Simulation summary

formula, space group, system, functional, calculated bandgap energy [eV]
Hf2Au8Zn, Immm, "(001) surface, 12.7 Å film", HSE06, 0.00